Computed values

| crystal | case | theory | remark | effective coordination number in cation layer 1 (counted from the surface, mean of both faces) | effective coordination number in cation layer 2 (counted from the surface, mean of both faces) | effective coordination number in cation layer 3 (counted from the surface, mean of both faces) |
|---|---|---|---|---|---|---|
| free-standing (100) slab of antipolar orthorhombic (Pbca) HfO<sub>2</sub> with 6 cation layers | Miller indices referred to a 10.0 × 5.2 × 5.0 Å cell, 1 NH<sub>3</sub> adsorbed per 26 Å² surface cell on each side | r²SCAN+rVV10 | not checked against measurements | 6.1 | 6.8 | 6.9 |